Computed values

When the (110) surface of Hf5MoFe4 (space group P4/mmm) (4.4 Å film) is calculated with r²SCAN+rVV10, the WF is 4.1 eV. We ran r2SCAN on a neutral O interstitial in K2ZnF4 (space group I4/mmm) (35-atom cell) and found that its maximum host-atom displacement is 1.209 angstrom. When FeMn3Se4F4 (space group P3m1, #156) is calculated with HSE06, the maximum local spin moment is 4.330 μB. When the (110) surface plane of AlPd2Zr2Sb (space group I-42d, #122) (11.0 Å thin film) is calculated with HISS+SOC, the EA is 3.8 eV. We ran r²SCAN+SOC on Mg2PtPd3 (space group Cmmm) and found that its formation energy from the elements is -0.6 eV per atom. When the P(N) defect (next to 6 Mo) in Mo6Ti2CN3 (space group C2, #5) (1 out of 9) is calculated with PBEsol, the electronic density of states near the Fermi level (within about 0.4 eV) is 0.513 states/eV per atom. We ran PBEsol on the (010) surface plane of V3Se4 (space group C2/m, #12) (5.0 Å thin film) (remark: not the ground state) and found that its electronic density of states near the Fermi level (within about 0.2 eV) is 0.629 states/eV per atom, its DOS spin polarization near EF is 23.45 % and its maximum local spin moment is 1.697 μB. We ran r2SCAN on the (001) surface plane of PtCo2 (space group I4_1/amd, #141) (11.0 Å thin film) (remark: doubtful) and found that its DOS spin polarization near EF is -69.52 %. We ran HSE06 on a (10-10)-oriented film of Sn3NiPt2La3 (thickness ≈ 13 Å, indices referred to the ordered cell) and found that its theoretical energy band gap is 0.0 eV. When a neutral In vacancy in Sc4InGaN2 (space group P-6m2) (32-atom cell, from the pure elements) is calculated with PBEsol (remark: doubtful), the E_form is 2.1 eV. We ran PBEsol on AlAuAg (space group Fmm2, #42) and found that its density is 11.43 g/cc, its avg. NN distance rNN is 2.705 angstrom, its average distance between Au and its 14 nearest neighbours is 2.945 angstrom and its average distance between Ag and its 14 nearest neighbours is 2.956 angstrom. When the Al(Ge) defect (site 2 of 9) in Ge9Si5 (space group Cm, #8) (1 out of 27) is calculated with PBEsol, the ΔE_sub is 0.4 eV. We ran HSE06+D3(BJ) on a two-dimensional crystal of HfSbTe4 (space group C2/m, #12) (2L) and found that its theoretical energy band gap is 0.0 eV. We ran PBEsol on Rb4InGa5 (space group Imm2) and found that its formation energy from the elements is -0.1 eV per atom. When the (110) surface plane of SnNiPdTi (space group F-43m, #216) (11.0 Å thin film) is calculated with HSE06, the WF is 4.4 eV. When the Vac(Cs)⁰ defect (7-fold site) in Cs2Se2O5 (space group P1, #1) (supercell size: 27 atoms, reference: pure elements) is calculated with PBEsol, the E_form is 4.6 eV. When CdZn2O3 (space group Cmc2_1, #36) is calculated with PBEsol, the volume per atom is 13 Å3/atom. When a two-dimensional crystal of Mo2NbSSe5 is calculated with rMS-RPBEl, the electronic density of states near the Fermi level (within about 0.4 eV) is 0.357 states/eV per atom. We ran HSE06 on a (100) film of SnAs (about 8 Å thick) and found that its WF is 4.6 eV. We ran optB88-vdW on the Ga(i)⁰ defect in GaBaNaF6 (space group P312, #149) (supercell size: 27 atoms, reference: pure elements) (remark: doubtful: it includes the strain energy of another functional's geometry) and found that its E_form is 1.9 eV. We ran r²SCAN+rVV10 on Co3RuSi8 (space group Fmmm, #69) and found that its electronic density of states near the Fermi level (within about 0.4 eV) is 0.410 states/eV per atom. When the (110) surface of MgRh5Zn4 (space group P4/mmm) (8.5 Å film) is calculated with HISS, the theoretical energy band gap is 0.0 eV. We ran HSE06 on a (001)-oriented film of BiLaO4 (~10 Å thick, indexed on the ordered crystal's axes, outermost O replaced by S) and found that its theoretical smallest direct gap is 1.245 eV. When the Co(Sc)⁰ defect in CoScBN (space group P4/nmm, #129) (cell size N_atoms = 32) is calculated with PBEsol, the average outward movement of the atoms coordinating the defect site is 0.036 angstrom and the maximum host-atom displacement is 0.052 angstrom.